free-standing (100) slab of antipolar orthorhombic (Pbca) Hf0.5Zr0.5O2 with 6 cation layers, indices based on a 10.0 × 5.2 × 5.1 Å unit cell, alternating Hf/Zr layers, 2 extra O (peroxo) per 27 Å² on each side | HSE06 on r2SCAN+rVV10 geometries (remark: this method missed its lab check; the k-mesh can miss a band edge) | bulk-referenced ionization potential (average of the two surfaces) 10.48 eV